Q: What does rev-vdW-DF2 give for the reaction I2* → 2 I* on Ni-terminated δ-Ni2Si(100) (axes b < a < c) (remark: the saddle is mainly another motion than the bond's breaking; a reactant or product has no intact minimum)?
A: The breaking I–I bond length in the transition state is 2.97 Å, the magnitude of the imaginary frequency at the transition state in the rigid-slab approximation is 13 cm⁻¹ and the q_Bader(ads) at the TS is -0.26 e.

Q: What does PBE0-D3(BJ)//ωB97X-D3(BJ) give for the gas-phase insertion reaction of SiCl2 with IrCl(CO)3 giving Ir(SiCl3)(CO)3 (remark: the same calculation in ωB97M-V missed its lab check on transition metals' reaction enthalpies)?
A: The ΔH_rxn at 298 K is -226.2 kJ/mol.

Q: What does ωB97M(2)//PBE0-D3(BJ) give for the gas-phase reaction Ir(hfac)(CO)2 → Ir(CF3)(CO)2 + CF3C(O)CHCO (hfac: hexafluoroacetylacetonate) (remark: the same calculation in ωB97M-V missed its lab check on main-group barriers; the saddle lies below the separated products; a bond opens before this saddle, over an unknown barrier)?
A: The enthalpy barrier at 298 K for one step is 253.3 kJ/mol.

Q: What does PBE0-D3(BJ) give for the gas-phase reaction GaH2(NHtBu) → GaH2 + NHtBu (remark: not checked against measurements)?
A: The DH_298 (bond dissociation enthalpy) is 351.7 kJ/mol and the reaction entropy at 298 K and 1 bar is 177 J/(mol K).

Q: What does hybrid DFT (HSE06) give for Ca incorporated on the In sublattice (CaIn) in cubic diindium trioxide (charge +1, spin 1, on the In site with 6 O at a mean 2.18 Å, about Ci symmetry, nucleus: In with 6 O at 2.12 to 2.32 Å, 4.81 Å from the atom with the most spin, mean of 2 alike) (remark: a lower, rearranged state exists)?
A: The ¹¹⁵In nuclear quadrupole coupling constant is -91.8 MHz, the quadrupolar asymmetry parameter η_Q is 0.81, the integrated spin magnetization in the atom's Voronoi volume is -0.001 electrons, the site-projected net spin of s character (PAW sphere) is -0.002 electrons, the l = 1 component of the spin population in the atom's PAW sphere is -0.001 electrons and the d-projected spin magnetization within the atom's PAW sphere is 0.002 electrons.

Task: estimate the r2SCAN with semicore states result for a Ga atom (bonded to 4 O at 1.83 to 1.88 Å) in low-density non-crystalline InGaZnO4 (mass density 5.24 g/cm³) (quenched, defect-free, sample ID 5) (remark: such values missed their lab check; a learned potential made the glass).
Answer: ⁷¹Ga quadrupolar coupling constant C_Q -23.8 MHz

Task: estimate the HSE06 on r2SCAN geometries result for heavily doped InP (F-43m) with 3.7% substitution of In by Sn ([Sn] = 7.3×10²⁰ cm⁻³) (neutral dopants in a periodic supercell, lattice constants fixed at the undoped r2SCAN+rVV10 values, without SOC) (remark: not checked against measurements; the sampled k-points may miss some valleys).
Answer: E_F relative to the CB edge (undoped host, equal number of excess electrons, jellium countercharge) 1.020 eV

Task: estimate the hybrid DFT (HSE06) result for monoclinic (P21/c) ZrO2 with S on 6.25% of the anion sites (relaxed lattice, Zr32O60S4 simulation cell).
Answer: average low-frequency dielectric constant at constant strain 22.0, smallest eigenvalue of the static ε_r tensor at zero strain change 18.6, intermediate principal value of the clamped static dielectric tensor 22.7 and highest principal static relative permittivity at constant strain 24.5

Q: What does rev-vdW-DF2//r2SCAN+rVV10 give for the reaction Ru(tmm)(CO)3 → Ru(tmm)(CO)2* + CO (Ru(tmm)(CO)3 = tricarbonyl(trimethylenemethane)ruthenium) at a full inhibitor layer of (dimethylamino)trimethylsilane (bound by SiMe3(NMe2) + H* → SiC3H9* + C2H7N; 2.5 per nm²) on a-Si2N2O with mixed termination (1.7 NH2 + 3.4 OH + 3.4 NH per nm²) (simulation cell cross-section 1.18 nm²) (remark: not checked against measurements; a spectator ligand has slipped on or left its metal; its edge-sharing tetrahedra may be unusually reactive; one patch of a glass that a learned potential made; the slab has a lower form)?
A: The ΔE_rxn (separated reactants → adsorbed products) is 2.29 eV and the E(separated products) − E(separated reactants) is 2.41 eV.

Task: estimate the optB88-vdW//rev-vdW-DF2 result for the bond-breaking step that turns adsorbed SiI4 into adsorbed SiI3 plus iodine adatom on Co/Si-terminated CoSi(100) (remark: the same calculation in rev-vdW-DF2 missed its lab check; an adsorbate has partly split; further bonds break past the saddle).
Answer: transition-state energy relative to the adsorbed reactant 0.04 eV

Task: estimate the r2SCAN+rVV10 result for the band of the rock of CH3 bonded to N (mixed with the bend of CH bonded to two C and Hf; the 3rd highest in wavenumber of 3 such; 4 modes per cell) at the reacting site after the step O-H* + HfCp(NMe2)3 → O-Hf(C5H5)(NMe2)2* + HNMe2 on (101)-oriented alpha-cristobalite SiO2 with 4.9 Q3 Si-OH surface sites per nm² (supercell cross-section 1.6 nm²) (remark: such values missed their lab check in r2SCAN+rVV10; the product may have lower forms).
Answer: intensity-weighted centroid of the harmonic frequencies 1082 cm⁻¹ and harmonic band position after H → D exchange 828 cm⁻¹

Q: What does DFT-PBEsol give for aluminium (space group Fm-3m, no. 225) (under uniaxial strain perpendicular to (111), in-plane lattice parameters fixed) (remark: past the first instability in r2SCAN)?
A: The σ_true at 36% tensile strain is 11.5 GPa.

Task: estimate the r2SCAN with half a core hole result for an O atom (neighbours Ga at 2.01 Å (which has 5 O), In at 2.18 Å (6 O), In at 2.18 Å (5 O), In at 2.19 Å (6 O); 3.07 Å from the defect) at an O vacancy (charge +2; the missing O was bonded to 3 In and 1 Ga; nearest metals Ga at 1.9 Å, In at 2.3 Å, In at 2.5 Å, In at 2.5 Å and In at 3.4 Å) in amorphous oxide of In and Ga in the atomic ratio 3:1 (1 eV broadening applied, energy calibrant: measured ZnO peak) (remark: such values missed their lab check; a learned potential made the glass; includes a lasting rearrangement of the glass).
Answer: O K-edge absorption onset at a cross section of 0.25 Mb 531.83 eV, O K-edge XAS centroid (528–548 eV) 538.74 eV, 1st peak energy in O K-XANES (of 2 peaks) 534.0 eV and O K-edge absorption peak energy (2nd of 2 peaks) 539.5 eV

Task: estimate the rev-vdW-DF2//r2SCAN+rVV10 result for the reaction Ru(tmm)(CO)3 → Ru(tmm)(CO)2* + CO (Ru(tmm)(CO)3 = tricarbonyl(trimethylenemethane)ruthenium) at a full inhibitor layer of (dimethylamino)trimethylsilane (bound by SiMe3(NMe2) + H* → SiC3H9* + C2H7N; 2.7 per nm²), less one molecule per cell, on amorphous Al2O3 with 7.2 OH per nm² (1.11 nm² cell) (remark: not checked against measurements; one patch of a glass that a learned potential made; the slab has a lower form).
Answer: transition-state energy referenced to the reactants at infinite separation 1.20 eV, activation barrier relative to the adsorbed state 1.79 eV, ΔE_TS = E_TS(with inhibitor) − E_TS(without inhibitor), best site on each surface 0.32 eV, ΔE_rxn (separated reactants → adsorbed products) 1.18 eV and E(separated products) − E(separated reactants) 1.19 eV

Q: What does ωB97M-V//ωB97X-D3(BJ) give for MnBr(CO)⁻(g) → MnBr⁻(g) + CO(g) (remark: not checked against measurements; spin-contaminated; the ion may have a lower form)?
A: The E_diss at 0 K is 0.14 eV.

Task: estimate the DFT (r2SCAN) result for a near-interface hydrogen interstitial in SiO2/4H-SiC(1-100) (2.9 Å into the 4H-SiC from interface 1, bonded to 1 C + 1 Si at charge +1, bonded to 3 Si at charge -1) (remark: one site in one model; a metastable level in HSE06; the same calculation in HSE06 missed its lab check).
Answer: Fermi level above the 4H-SiC VBM at which charge states +1 and 0 have equal formation energy 2.00 eV